Computed values

Within r²SCAN+rVV10, amorphous Al0.76Si0.12Zr0.12Ox (remark: a learned potential made the glass) is found to have an optical relative permittivity ε_opt of 3.00 and a static dielectric constant of 9.71. Within r²SCAN+rVV10, amorphous In38Ga35Sn27 oxide (remark: a learned potential made the glass) is found to have a Cahill minimum lattice thermal conductivity at room temperature of 0.94 W/m·K, a high-temperature minimum thermal conductivity (Cahill model) of 1.1 W/m·K, a vL of 5.14 km/s and a shear-wave velocity VS of 2.58 km/s. Within r²SCAN+rVV10, amorphous Se0.5Ge0.27S0.23 (remark: a learned potential made the glass) is found to have an optical relative permittivity ε_opt of 5.41 and a static dielectric constant of 6.96. Within r²SCAN+rVV10, amorphous Ge23Te66Se11 (remark: a learned potential made the glass) is found to have a density of 5.256 g/cm³, a Young's modulus of 19.062 GPa, an average coordination number of 2.523, an average nearest-neighbor bond length of 2.644 angstrom and a per-atom formation energy of 0.030 eV per atom.